First-principles data

formula, case, theory, remark, harmonic wavenumber (intensity-weighted mean) [cm-1]
Si(111) with 100% of its topmost atoms present as Si–H (one H each), "band of the N-C stretch of CH3 bonded to N (mixed with the C-C stretch of CH3 bonded to C; 3 modes per cell) at the reacting site after the step Si-H* + Hf(NEtMe)4 → Si-Hf(NEtMe)3* + HNEtMe, in-plane cell area of 1.2 nm²", PBEsol, the product may have lower forms, 977
α-cristobalite SiO2(101) with 2.4 OSiMe3 and 2.4 OH per nm², "band of the antisymmetric C-H stretch of CH3 bonded to Si (24 modes per cell), 1.6 nm² cell", rev-vdW-DF2, such values missed their lab check in r2SCAN+rVV10; one of several forms of this termination, 3019